Simulation summary

Au2 La2 Ni1 (space group C2/m, monoclinic) | PET-OMat-S (machine-learned potential) | Hill-averaged shear modulus GH: 18.69 GPa | Young's modulus (Voigt–Reuss–Hill average): 51.31 GPa | νH: 0.373 | longitudinal wave velocity of the polycrystalline aggregate: 3.051 km/s | vt (polycrystal): 1.374 km/s | Debye temperature from elastic constants: 158.8 K
Br6 Na1 Rb2 Rh1, (10-10)-oriented slab, ≈13-Å-thick layer with the outermost Rb substituted by K, indices in the ordered crystal's lattice basis | hybrid DFT (HSE06) | ionization potential (IP): 6.6 eV
H6 Pt1 Sr2 (space group Cmce, orthorhombic), (110) surface, t_film = 5.1 Å | vdW-DF-cx | E_vac − E_CBM: 1.7 eV
Cr2 N1 Rh1 (space group R3m, rhombohedral), (11-20) surface, t_film = 8.0 Å | DFT (PBEsol) | electron work function: 4.5 eV
In2O3 (indium sesquioxide) (space group C2/m, monoclinic), (001) surface, t_film = 13.2 Å | DFT-LDA (remark: doubtful: it includes the strain energy of another functional's geometry) | γ_surf: 1.1 J m⁻²
Cu6AuSn (space group P-6m2) | MS2 | density of states within about 0.4 eV of the Fermi energy: 0.307 states/eV per atom
Bi2 Ni1 Pt1 (space group P-3m1, trigonal) | DFT (r2SCAN) | lattice parameter a: 4.279 angstrom | lattice parameter c: 5.332 angstrom | density ρ: 13.19 g/cc | average nearest-neighbour interatomic distance: 2.719 angstrom | minimum distance between any two atoms: 2.666 angstrom
Cr1 Ru5 Si4 (space group P4/mmm, tetragonal), (101) surface, t_film = 8.5 Å | DFT (PBEsol) (remark: not the ground state) | electron work function: 4.6 eV
Pt2AgSe3 (space group P-3m1) | DFT (r2SCAN) (remark: doubtful: the gap is so narrow that the bands may be inverted) | effective mass of electrons: 0.17 mₑ
Nb6SeS (space group Pm-3) | GFN1-xTB (tight binding) | calculated electronic band gap: 0.0 eV
ordered Cs0.25Rb0.25K0.5SrBi (space group I4mm, tetragonal) | hybrid DFT (HSE06) | formation energy from the elements: -0.8 eV per atom
Au4 Ca3 Y1 (space group Im-3m, cubic), Na incorporated on the Ca sublattice (NaCa), 1-in-12 replacement | r2SCAN+SOC | substitution energy E_sub: 1.1 eV
SiS2 (space group Pna21), (100) surface, 11.7 Å film | optB88-vdW | E_vac − E_CBM: 5.1 eV
ZrSiO4 (zirconium(IV) silicate) (space group I41/amd, tetragonal) | GW (G0W0@r2SCAN) | calculated largest gap near EF: 6.875 eV | calculated HOMO-LUMO gap: 6.875 eV; vs measured: band gap = 6.5 eV (body-centred tetragonal, approximate)
ordered Cd0.5Hg0.5Se0.5Te0.5 (space group Pmc21, orthorhombic), (010) surface, t_film = 7.7 Å | BEEF-vdW | E_vac − E_CBM: 4.4 eV
Sr2AgGa (space group P4/mmm), (110) surface, 8.1 Å film | hybrid DFT (HSE06) (remark: doubtful: it includes the strain energy of another functional's geometry) | γ_surf: 0.5 J m⁻²
In1 P1 Y2 (space group R-3m, rhombohedral) | OFR2 | density of states within about 0.2 eV of the Fermi energy: 0.464 states/eV per atom | average Fermi velocity: 5.161 10⁵ m/s
Mg5 Zn1 (space group P4/mmm, tetragonal), neutral Mg vacancy (VMg) (site 2 of 3), Zn-rich limit, 54-atom supercell | DFT-LDA (remark: doubtful: it includes the strain energy of another functional's geometry) | defect formation enthalpy ΔHf: 1.0 eV
Cd1 Pb3 S6 Sn2 (space group P-1, triclinic), neutral Sn antisite on the Pb site (SnPb) (site 1 of 2), 36 atoms per supercell | DFT (r2SCAN) | calculated largest gap near EF: 0.530 eV | calculated HOMO-LUMO gap: 0.530 eV
tetragonal AGS, Ni incorporated on the Ag sublattice (NiAg), 1-in-8 replacement | DFT (r2SCAN) | net magnetic moment of the simulation cell (spin only): 1 μ_B | maximum local spin moment: 0.890 μ_B
Nb2 Pt1 S8 Sn1 (space group Pm, monoclinic) | DFT-LDA | density of states within about 0.4 eV of the Fermi energy: 0.351 states/eV per atom
Cd2 Hf1 O6 Sn1 (space group R3, rhombohedral) | DFT (r2SCAN) | lattice parameter a: 5.534 angstrom | lattice parameter c: 14.21 angstrom
S3 Sc6 Se2 (space group C2/m, monoclinic), (010) surface, t_film = 16.4 Å | DFT (r2SCAN) | electron work function: 3.3 eV
K1 O9 Rb2 Ta3 (space group P3m1, trigonal) | DFT (r2SCAN) | average electronic part of the relative permittivity: 4.835 | isotropically averaged refractive index n(λ → ∞): 2.199 | ne − no: -0.034
NaHF2 (sodium hydrogen fluoride) (space group Pnnm, orthorhombic) | BLYP (remark: doubtful: it includes the strain energy of another functional's geometry) | formation energy from the elements: -2.3 eV per atom; vs measured: NaHF2 (R-3m): formation enthalpy = -920.27 kJ/mol (298 K)
ordered Ta0.5Nb0.5MoSe4 (space group Cm, monoclinic) | rev-vdW-DF2 | formation energy from the elements: -0.8 eV per atom
TiTa2WN4 (space group P3m1) | HISS | density of states within about 0.4 eV of the Fermi energy: 0.149 states/eV per atom
ordered Ba0.5Sr0.5NiZnGe2 (space group C222, orthorhombic) | DFT (PBEsol) | incompressibility: 76 GPa
Ba1 Pt4 Si4 (space group I4/m, tetragonal), (100) surface, t_film = 12.7 Å | BLYP | electron work function: 3.5 eV
inverse Heusler Fe2CoGe, Rh incorporated on the Co sublattice (RhCo), 1-in-8 replacement | TM (remark: doubtful: it includes the strain energy of another functional's geometry) | substitution energy E_sub: 0.0 eV
ordered In0.4Ga0.2Al0.4As (space group C2, monoclinic), (100) surface, t_film = 18.5 Å | hybrid DFT (HSE06) | calculated electronic band gap: 1.7 eV
SrNiO3 (strontium nickelate) (space group P63mc, hexagonal) | hybrid DFT (HSE06) | calculated electronic band gap: 3.2 eV